clean Ru(0001), surface Ru atom (bonded to 9 Ru, and to Ta of the adsorbate; 0.1 Å above the adsorbate-free surface's top heavy atom) beside reacted Ta(NMe2)5 (split into C8H24N4Ta (on Ru) and C2H6N (on Ru)), 0.99 nm⁻² coverage / r2SCAN+rVV10 (remark: other products may be lower) / minimum Ru–Ru bond length 2.62 Å / longest Ru-Ru bond distance 2.77 Å / interatomic distance of the Ru-Ta bond (substrate to adsorbate) 2.55 Å